First-principles data

formula, symmetry, case, method, remark, result
"methylated amorphous SiO2 (a model of SiOCH), with 2.8 Si-CH3 and 1.4 OH per nm²", -, "reaction O-H* + B2H6 → O-BH2* + BH3* + H2 (with further changes of bonds), 1.45 nm² cell, gas at 10 Pa", transition-state theory on optB88-vdW//r2SCAN+rVV10, not checked against measurements; one patch of a glass that a learned potential made; other bonds change too; the slab may have a lower form, "Arrhenius activation energy of the gaseous product's desorption step, 250 °C 0.12 eV; lg(k_des/s⁻¹) for gaseous product desorption, T = 250 °C 11.7"
hydroxyl-covered monoclinic ZrO2(-111) with a bridging OH density of 4.5 × 10¹⁴ cm⁻², -, "C atom (in C5H9O2; bonded to 2 O and C) of reacted tBuCOOH (split into C5H9O2 (on Zr) and H (on O)), coverage 0.75 per nm²", r2SCAN ΔSCF on r2SCAN+rVV10 geometries, "not checked against measurements; other products may be lower; less sure, as electrons probably drifted into a level that the hole pulls down", core-level C 1s binding-energy shift (relative to C bonded to 2 O and C in gaseous tBuCOOH) -1.51 eV; final-state (screening) part of the C 1s shift (relative to C bonded to 2 O and C in gaseous tBuCOOH) -1.77 eV
reaction CN* → C* + N* on Si-terminated MnP-type RhSi(011) (axes b < a < c), -, -, RPBE//rev-vdW-DF2, "the barrier may be too low, as DFT didn't follow the whole path", transition-state energy relative to the adsorbed reactant 3.82 eV
TiN(001)/HfO2(010)/TiN(001) heterostructure with HfO2 in the monoclinic phase, -, Ti atom (bonded to 5 N at 1.97 to 2.15 Å; in the electrode's outer plane) in a stack, LAK ΔSCF on r2SCAN geometries, "atoms' shifts narrowly missed their lab check; one small model of the interface; the stack has a lower, rebuilt form", Fermi-level-referenced Ti 2p3/2 binding energy (calibrated with one measured line) 454.96 eV; Ti 2p binding energy shift relative to the average peak position in the electrode interior -0.01 eV
amorphous In-Ga-Zn oxide (In:Ga:Zn = 5:1:3), -, "In atom (with a share of the trapped electrons; neighbours O at 2.15, 2.15, 2.22 and 2.28 Å; nearest metal Ga at 2.67 Å; 2.69 Å from the defect) at interstitial H (charge -1; as a hydroxyl; nearest metals Ga at 2.4 Å, In at 2.4 Å, In at 2.7 Å, Ga at 2.9 Å and In at 2.9 Å)", r²SCAN, "not checked against measurements; a learned potential made the glass; the structure isn't a minimum in HSE06; metals trap two of the electrons, and in HSE06 such forms are almost never as stable as charge +1; includes a lasting rearrangement of the glass; without the cell's charged background, about 0.2 eV higher per unit of positive charge; with the core hole its sign may differ", initial-state In 1s binding energy relative to the average for indium in the defect-free film 0.56 eV; initial-state chemical shift of the In 1s XPS binding energy from the same atom's defect-free value 0.58 eV
NH-covered Si-terminated Mo3Si(110), -, 1.35 nm² cell, rev-vdW-DF2, not checked against measurements; the surface itself rearranges, "integral formation energy per adsorbate at 11.8 nm⁻², NH3(g)/H2(g) references -0.33 eV; integral formation energy per adsorbate at 13.3 nm⁻², NH3(g)/H2(g) references -0.24 eV; integral formation energy per adsorbate at 14.0 nm⁻², NH3(g)/H2(g) references -0.21 eV; integral formation energy per adsorbate at 14.8 nm⁻², NH3(g)/H2(g) references -0.19 eV; integral formation energy per adsorbate at 15.5 nm⁻², NH3(g)/H2(g) references -0.15 eV; integral formation energy per adsorbate at 16.3 nm⁻², NH3(g)/H2(g) references -0.05 eV"
beta-silicon nitride, -, "Au incorporated on the Si sublattice, charge 0, spin 1/2, about C1 symmetry, nucleus: Si with 4 N at 1.69 to 1.74 Å, 1.69 Å from the atom with the most spin, the lower in isotropic coupling's size of 2 such", r2SCAN on HSE06 geometries, the ground state is unsure, net spin within the atom's Voronoi cell 0.009 electrons
a shorted capacitor of tetragonal (P4mm) PbTiO3 (001) between Co-ended CoAl(001) electrodes, -, "17 cation planes thick, ending in TiO2, CsCl-type CoAl strained to fit the film, abrupt single-domain model", r2SCAN+rVV10, "this method missed its lab check; carriers spilled into the film in r2SCAN+rVV10, so barriers and fields reflect a pinned band edge, not the interface; includes any change in the interface's bonding", "ferroelectric modulation of the electron barrier height (polarisation away from minus towards the electrode) 1.23 eV; n-type Schottky barrier shift for P away from the electrode relative to P toward it, rescaled to a thick ferroelectric layer 1.56 eV; λ_eff 0.075 angstrom"
a-HfO2/a-InGa3Zn2O8 stack, -, mean line of the regular O atoms inside the amorphous HfO2 in a stack, r2SCAN ΔSCF on HSE06 geometries, one small model of the interface; includes this model's interface dipole, "O 1s core-electron binding energy (CEBE) relative to Ev of amorphous InGa3Zn2O8, after one-point calibration to experiment 528.01 eV"
clean Ir(111) surface, -, "surface Ir atom (bonded to 9 Ir, and to C and Al of the adsorbate; 0.2 Å above the adsorbate-free surface's top heavy atom) beside intact adsorbed AlMeCl2, coverage 0.98 per nm²", RPBE ΔSCF on r2SCAN+rVV10 geometries, "its lab check passed, but had no case like this", Ir 4f7/2 XPS peak position on a Fermi-referenced binding-energy scale calibrated with one measured line 60.55 eV; EB(Ir 4f7/2) − EB(substrate Ir 4f7/2) -0.26 eV
monoclinic hafnium oxide, "P21/c, no. 14", "Fe incorporated on the Hf sublattice, charge 0, spin 2, about C1 symmetry, nucleus: Hf with 7 O at 2.04 to 2.23 Å, 3.13 Å from the atom with the most spin", HSE, hardly checked against measurements for such a metal; the ground state is unsure; the isotropic part lacks core polarization, Hf-177 isotropic HFCC 5.08 MHz; dipolar ¹⁷⁷Hf hyperfine coupling constant T (A∥ = a_iso + 2T) 0.50 MHz
BaIrIn2, "Cmcm, no. 63", "r2SCAN structure, axes a < c < b", r2SCAN + SOC + Boltzmann transport with a constant mean free path, not checked against measurements, "three-axis average of the transverse orbital MR at a field-mean free path product of 100 T nm 2.5 %; three-axis average of the transverse orbital MR at a field-mean free path product of 1000 T nm 66 %; longitudinal orbital magnetoresistance Δρ/ρ at Bℓ = 100 T nm, averaged over three axes 0.86 %; longitudinal orbital magnetoresistance Δρ/ρ at Bℓ = 1000 T nm, averaged over three axes 15 %"
a-InGaZnO4 (cooling rate 3 K/ps), -, "Ga atom (bonded to 4 O; 3.06 Å from the defect) at an O vacancy holding one H (charge -1; as H on metal; the missing O was bonded to 2 Ga and 2 Zn; nearest metals Zn at 1.3 Å, Zn at 1.6 Å, Ga at 2.3 Å, In at 2.8 Å and Ga at 3.2 Å)", r²SCAN, "such values missed their lab check; a learned potential made the glass; it may ionize in a larger cell; metals trap two of the electrons, and in HSE06 such forms are almost never as stable as charge +1; the sign means little, as η is near 1", ⁷¹Ga QCC (C_Q) -6.4 MHz; electric field gradient asymmetry parameter 1
Si36N22C28H54 model of a-SiCN:H at 39 at% H, -, "reaction Si-CH3 + HF → Si-F + CH4 of one molecule with one Si-CH3 bond, at one 1.87 Å bond picked for a low transition state, with the attacked Si bonded to 2 N and 2 C, and the leaving C to 3 H and 1 Si at angles of 110°, 111° and 113° to the bond", r2SCAN on r2SCAN+rVV10 geometries, not checked against measurements; the glass is a bond-switching model, reactant complex energy with respect to the isolated molecule and the empty glass -0.61 eV
scission of the Si-N bond of Si(NHSiH3)(NH2)2-NH2 (a Si3N4 model cluster) by OH⁻ in aqueous solution, -, "3 further explicit waters, etchant at 1 mol/L, associative path", DLPNO-CCSD(T)/CBS//B3LYP-D4 plus ωB97M-V/SMD solvation, this method missed its lab check; ωB97M-V's Si-N barriers are far below those from measured etch rates, "effective activation Gibbs energy at 25 °C (maximum rise above the lowest preceding minimum, reactants included) 66.7 kJ mol⁻¹; log₁₀(k_TST/s⁻¹) per bond (25 °C, [etchant] = 1 M) 1.1"
BPSG with an atomic ratio B:P:Si = 3:2:14 (modeled as Si28B6P4O75), -, "reaction Si-O + NH3 → Si-NH2 + H-O of one molecule with one Si-O bond, mean over 3 typical bonds", r2SCAN+rVV10, this method missed its lab check on reaction energies; the glass is a bond-switching model, reaction energy relative to the gas-phase molecule and the pristine glass (negative = exothermic) 0.75 eV
the aqueous cleavage of the Ga-N bond of Ga(OH)2(H2O)-NHGa(OH)2(H2O) (a cluster model of GaN) by HBr, -, "3 further explicit waters, etchant at 1 mol/L, its parts already together, a path on which the metal first binds the new group", ωB97M-V/SMD//B3LYP-D4, "this method missed its lab check; the metal has fewer neighbors than in many solids, so may react far more easily than its film; the metal may hold too few waters; ωB97M-V's barriers on metals are below measured ones; forms with a further bridge, which can be much lower, were left out", gas-phase electronic energy term in the Gibbs free energy barrier ΔG‡ at 25 °C 64.8 kJ mol⁻¹; continuum solvation component of the Gibbs free energy barrier at 25 °C -5.1 kJ mol⁻¹; ΔZPE term of the free-energy barrier ΔG‡ at 25 °C -5.7 kJ mol⁻¹; thermal enthalpy term in the activation free energy at 25 °C -1.8 kJ mol⁻¹; entropic contribution (−TΔS‡) to the Gibbs free energy of activation at 25 °C 4.5 kJ mol⁻¹
gaseous GeBrI2, -, name: bromodiiodogermyl radical, B2GP-PLYP-D3(BJ)//ωB97X-D3(BJ), "not checked against measurements; probably a little low, as the bonds to iodine come out too short", vertical electron affinity (VEA) 2.92 eV; vertical electron detachment energy of the anion 4.04 eV
OH⁻-mediated Si–O bond scission in [SiF3–OB(OH)3]⁻ (borosilicate glass cluster model) in water, -, "3 further explicit waters, etchant at 1 mol/L, associative path", r2SCAN-D4/SMD//B3LYP-D4, this method missed its lab check; continuum solvation is poor at so high a charge, "Gibbs free energy of the reactant complex relative to the separated reactants at 25 °C 26.8 kJ mol⁻¹; relative Gibbs energy of TS1 (Si-O bond forming and H transfer, 25 °C, separated reactants taken as zero) 39.4 kJ mol⁻¹; relative free energy ΔG of the adduct IM1 at 25 °C (separated reactants taken as zero) -42.7 kJ mol⁻¹; ΔG of TS2 vs. separated reactants (Si–O formation, 25 °C) 3.3 kJ mol⁻¹; Gibbs energy ΔG of the 2nd intermediate (addition complex) relative to the infinitely separated reactants at 25 °C -5.5 kJ mol⁻¹; ΔG‡ of TS3 (step with 2 H transfers) with respect to the separated reactants at 25 °C 10.3 kJ mol⁻¹"
the gas-phase reaction Al(CH3CH(CH3)O)(C2H5)2 → Al(C2H5)2(CH3) + CH3CHO, -, -, PBE0-D3(BJ), not checked against measurements, "heat of reaction, ΔH, at 298 K 178.9 kJ mol⁻¹; reaction entropy at 298 K and 1 bar 191 J/(mol K)"
excess V atom in non-crystalline SiO2, -, "charge +2, Fermi level at mid-gap, mean over cells' lowest sites", HSE06 on r2SCAN geometries, not checked against measurements; a learned potential made the glass, solution energy relative to a free V atom -2.96 eV
inward migration of atomic nitrogen at the (110) surface of molybdenum, -, "1.8 N atoms/nm², from its most stable site up to 2.15 Å deep to that 2.15 to 4.3 Å deep", BEEF-vdW on rescaled rev-vdW-DF2 geometries, -, "energy barrier for the entire pathway, neglecting zero-point vibrational energy 1.47 eV"
gaseous Co(SiH3)(CO)3, -, name: tricarbonyl(silyl)cobalt, ωB97X-D3(BJ), -, Hirshfeld charge of the cobalt atom -0.11 e; summed Hirshfeld charge of the atoms in the silyl ligand 0.13 e; lowest Hirshfeld charge on any carbonyl ligand -0.03 e; highest net charge on an individual carbonyl ligand from Hirshfeld population analysis 0.03 e
"dissociative electron ionisation of an isolated IrH(PF3) molecule into Ir(PF3)⁺, atomic hydrogen and 2 outgoing electrons", -, -, PBE0-D3(BJ)//ωB97X-D3(BJ), "not checked against measurements; includes a large, rough spin-orbit shift", 0 K thermochemical threshold energy 10.92 eV
otherwise clean 2×1-reconstructed Si(001) under an in-plane strain of −3.0%, -, "reaction H* + H* → H2(g) (recombinative desorption) at the two atoms of one dimer (Si-H and Si-H), 2.22 nm² cell", rev-vdW-DF2//r2SCAN+rVV10, not checked against measurements, "overall reaction energy, products separated 1.75 eV; reaction energy to the adsorbed products, before desorption 1.67 eV; desorption energy of the volatile product 0.08 eV"
"TiO2(001) (anatase, hydroxylated, terminal OH at 4.7 nm⁻²)", -, "surface O atom (bonded to H and Ti; accepting an H bond from O, donating an H bond to O; 0.1 Å below the surface's top heavy atom; O-Ti 1.77 Å; one of 3 alike)", r2SCAN ΔSCF on r2SCAN+rVV10 geometries, the real surface's full reconstruction is left out, "vacuum-referenced O 1s core-level binding energy calibrated against one experimental peak 536.17 eV; EB(O 1s) − EB(substrate O 1s) 0.52 eV; O 1s CLS in the initial-state approximation, relative to the substrate peak -0.39 eV; core-hole screening contribution to the O 1s BE shift relative to the substrate signal 0.91 eV"
gaseous IrOCl3, -, name: trichlorooxoiridium, B2GP-PLYP-D3(BJ)//ωB97X-D3(BJ), not checked against measurements; a ground state's spin is unsure; spin-contaminated; lacks the spin-orbit correction, vertical electron detachment energy of the anion 4.90 eV
single gas-phase pair of neutral Na and Ge atoms, -, "lowest electronic state found, relative to the separate atoms", scalar-relativistic PBE0, not checked against measurements, interatomic potential at 0.15 Å 11670.0 eV; interatomic potential at 0.2 Å 6737.1 eV; interatomic potential at 0.25 Å 4293.9 eV; interatomic potential at 0.3 Å 2813.5 eV; interatomic potential at 0.35 Å 1906.8 eV; interatomic potential at 0.4 Å 1333.2 eV
nickel monoaluminide (NiAl), "Pm-3m, no. 221", "unsupported 0.74-nm-thick nanosheet with (111) faces, made, 9 atomic layers, both faces Al-terminated, with 7.1 H atoms/nm² adsorbed in an ordered layer on the top face, 300 K, current along [10-1]", RPBE on rescaled r2SCAN geometries, not checked against measurements, Sharvin conductance per unit width with EF shifted by -0.2 eV 7.26 G₀/nm; Sharvin conductance per unit width with EF shifted by -0.1 eV 6.77 G₀/nm; Sharvin conductance per unit width with EF shifted by +0.1 eV 7.16 G₀/nm; Sharvin conductance per unit width with EF shifted by +0.2 eV 7.18 G₀/nm
single gas-phase pair of neutral Be and Ti atoms, -, "lowest electronic state found, classical scattering by the repulsive part of the potential, Be striking Ti at rest, by laboratory energy", scalar-relativistic r2SCAN, not checked against measurements, elastic stopping cross section at 119 eV 55.9 eV Å²; elastic stopping cross section at 356 eV 85.7 eV Å²; elastic stopping cross section at 1188 eV 114 eV Å²; elastic stopping cross section at 3565 eV 128 eV Å²
"hexafluoroacetylacetone (enol) adsorbed on Ru(0001), with a full layer of H in fcc hollows", -, "coverage 0.99 per nm², intact", r2SCAN+rVV10, not checked against measurements, "adsorption energy, negative when adsorption is favourable -0.68 eV"
Sc4C3, "I-43d, no. 220", -, rev-vdW-DF2, not checked against measurements, harmonic formation enthalpy at 298 K -0.631 eV/atom